First-principles data

Within AMSET without the carriers' screening of phonons (r2SCAN's bands fitted to HSE06's, with spin-orbit coupling), orthorhombic ordered SnTe0.5S0.5 (Pmn21) (temperature: 900, bands: hse06, carriers: holes, doping: 19) is found to have a share of polar phonons in the pure crystal's scattering of holes at 900 K of 82 %, a rate at which polar phonons scatter holes in the pure crystal at 900 K of 121.4 per ps and a Seebeck coefficient with 10¹⁹ holes per cm³ at 900 K by AMSET of 355 μV/K.